DFT results

Calculations on In substituting for Ge (site 2 of 3) in Ge5Te6 [C2/m] (1 in 15) with HSE yield a mean density of states in a window of roughly ±0.4 eV centred on E$_{F}$ of 0.381 states/eV per atom.